Simulation summary

[DFT-r2SCAN] La2AlGe (P21/m): distance between the nearest aluminum and germanium atoms = 2.62 Å, distance between the nearest lanthanum and germanium atoms = 3.21 Å
[DFT-r2SCAN] VZn8 (I4/mmm): shear modulus of elasticity = 43.5 GPa, elastic modulus = 113 GPa, ν = 0.30, ρ = 7.49 g/cm3, bulk modulus (K) = 95.4 GPa, A^U = 0.70
[r2SCAN+rVV10] C12H12ClNO5 (P21): electron DOS effective mass = 3.9 m_e, effective DOS Nc (T = 300 K) = 1.9e+20 cm^-3, CB1–CB2 separation = 0.11 eV, mh* = 44 m_e, valence-band density-of-states effective mass = 19 m_e, effective density of states in the valence band at 300 K = 2.1e+21 cm^-3
[DFT-r2SCAN] UCoGa (P-62m): plasma frequency = 2.55 eV, root-mean-square Fermi velocity = 2.49 ×10⁵ m/s, ρλ = 22.9 ×10⁻¹⁶ Ω m², smallest intraband plasma frequency = 2.13 eV, largest principal value of ωp = 3.22 eV, resistivity scaling figure of merit ρλ for the best axis = 14.8 ×10⁻¹⁶ Ω m²
[r2SCAN+rVV10] LaY2AcSe4 (P2/m): plasma frequency = 5.04 eV, root-mean-square Fermi velocity = 7.48 ×10⁵ m/s, ρλ = 15.2 ×10⁻¹⁶ Ω m², smallest intraband plasma frequency = 4.95 eV, largest principal value of ωp = 5.19 eV, resistivity scaling figure of merit ρλ for the best axis = 14.3 ×10⁻¹⁶ Ω m²
[DFT-r2SCAN] MgTiIrGa (F-43m): interband ε2 at 0.5 eV = 0.79, interband ε2 at 0.75 eV = 21, interband ε2 at 1 eV = 28, interband ε2 at 1.25 eV = 46, interband ε2 at 1.5 eV = 53, interband ε2 at 2 eV = 20
[DFT-r2SCAN] YPdPtIn (P-3m1): CIE 1976 lightness = 74, CIELAB red-green coordinate a* = 3, CIE 1976 b* coordinate = 6, C* value in CIELAB color space = 7
[r2SCAN+U] MnPdRuO6 (C2/c): formation energy per atom = -1.15 eV per atom